{"formula": "TaW3", "sg": "Immm", "xc": "r2SCAN+rVV10", "photon-energy span of the hyperbolic band [eV]": 0.00, "metric chroma (C*)": 4, "CIE 1976 lightness (L*)": 79, "redness (a*)": 2, "colour coordinate b*": 3, "lowest of the three principal plasma energies [eV]": 6.47}
{"formula": "MoRu3", "sg": "P63/mmc", "xc": "r2SCAN meta-GGA", "photon-energy span of the hyperbolic band [eV]": 0.00, "metric chroma (C*)": 3, "CIE 1976 lightness (L*)": 83.9, "redness (a*)": 1, "colour coordinate b*": -3, "lowest of the three principal plasma energies [eV]": 5.28}
{"formula": "intermetallic TaW7", "sg": "No. 123", "xc": "r2SCAN+rVV10", "photon-energy span of the hyperbolic band [eV]": 0.00, "metric chroma (C*)": 3, "CIE 1976 lightness (L*)": 79, "redness (a*)": 2, "colour coordinate b*": 2, "lowest of the three principal plasma energies [eV]": 6.38}
{"formula": "Sc4AsS2", "sg": "No. 63", "xc": "r2SCAN meta-GGA", "photon-energy span of the hyperbolic band [eV]": 0.00, "metric chroma (C*)": 7, "CIE 1976 lightness (L*)": 71, "redness (a*)": 1, "colour coordinate b*": 7, "lowest of the three principal plasma energies [eV]": 2.19}
{"formula": "bismuth indium telluride Bi4InTe7", "sg": "No. 164", "xc": "r2SCAN+rVV10", "photon-energy span of the hyperbolic band [eV]": 0.00, "metric chroma (C*)": 7, "CIE 1976 lightness (L*)": 84, "redness (a*)": -2, "colour coordinate b*": -6, "lowest of the three principal plasma energies [eV]": 0.77}
{"formula": "intermetallic Sr2CuGa", "sg": "No. 160", "xc": "r2SCAN meta-GGA", "photon-energy span of the hyperbolic band [eV]": 0.00, "metric chroma (C*)": 5, "CIE 1976 lightness (L*)": 83, "redness (a*)": -1, "colour coordinate b*": 5, "lowest of the three principal plasma energies [eV]": 3.24}
{"formula": "intermetallic LaFeAl4", "sg": "No. 51", "xc": "r2SCAN meta-GGA", "photon-energy span of the hyperbolic band [eV]": 0.00, "metric chroma (C*)": 2, "CIE 1976 lightness (L*)": 78.2, "redness (a*)": 0.00, "colour coordinate b*": -2, "lowest of the three principal plasma energies [eV]": 1.43}
{"formula": "La4Mg3Co2", "sg": "P2/m", "xc": "r2SCAN meta-GGA", "photon-energy span of the hyperbolic band [eV]": 0.00, "metric chroma (C*)": 2, "CIE 1976 lightness (L*)": 79.4, "redness (a*)": 0.00, "colour coordinate b*": 2, "lowest of the three principal plasma energies [eV]": 1.67}
{"formula": "β-niobium subnitride", "xc": "r2SCAN+rVV10", "photon-energy span of the hyperbolic band [eV]": 0.00, "metric chroma (C*)": 2, "CIE 1976 lightness (L*)": 79, "redness (a*)": 1, "colour coordinate b*": 2, "lowest of the three principal plasma energies [eV]": 3.58}
{"formula": "BiThTe", "sg": "P4/nmm", "xc": "r2SCAN+rVV10", "photon-energy span of the hyperbolic band [eV]": 0.85, "metric chroma (C*)": 8, "CIE 1976 lightness (L*)": 68.2, "redness (a*)": -2, "colour coordinate b*": -7, "lowest of the three principal plasma energies [eV]": 1.29}
{"formula": "NiAs-type AuSn", "xc": "r2SCAN meta-GGA", "photon-energy span of the hyperbolic band [eV]": 0.00, "metric chroma (C*)": 3, "CIE 1976 lightness (L*)": 91, "redness (a*)": 0.00, "colour coordinate b*": 3, "lowest of the three principal plasma energies [eV]": 6.95}
{"formula": "praseodymium silver silicide Pr2AgSi3", "sg": "No. 191", "xc": "r2SCAN meta-GGA", "photon-energy span of the hyperbolic band [eV]": 0.00, "metric chroma (C*)": 9, "CIE 1976 lightness (L*)": 76, "redness (a*)": 3, "colour coordinate b*": 9, "lowest of the three principal plasma energies [eV]": 2.53}
{"formula": "SrNi2Sn2", "sg": "P4/nmm", "xc": "r2SCAN+rVV10", "photon-energy span of the hyperbolic band [eV]": 0.00, "metric chroma (C*)": 11, "CIE 1976 lightness (L*)": 76, "redness (a*)": 6, "colour coordinate b*": 9, "lowest of the three principal plasma energies [eV]": 3.26}
{"formula": "intermetallic LiY12Co6", "sg": "No. 204", "xc": "r2SCAN meta-GGA", "photon-energy span of the hyperbolic band [eV]": 0.00, "metric chroma (C*)": 3, "CIE 1976 lightness (L*)": 78.1, "redness (a*)": 2, "colour coordinate b*": -2, "lowest of the three principal plasma energies [eV]": 1.59}
{"formula": "intermetallic Sm2Fe4Co13", "sg": "No. 160", "xc": "r2SCAN meta-GGA", "photon-energy span of the hyperbolic band [eV]": 0.00, "metric chroma (C*)": 1, "CIE 1976 lightness (L*)": 81, "redness (a*)": 0.00, "colour coordinate b*": -1, "lowest of the three principal plasma energies [eV]": 3.27}
{"formula": "lead(IV) oxide (PbO2)", "sg": "No. 62", "xc": "r2SCAN+rVV10", "photon-energy span of the hyperbolic band [eV]": 0.00, "metric chroma (C*)": 1, "CIE 1976 lightness (L*)": 54, "redness (a*)": 0.00, "colour coordinate b*": 0.0, "solar absorptance of a flat surface [%]": 77}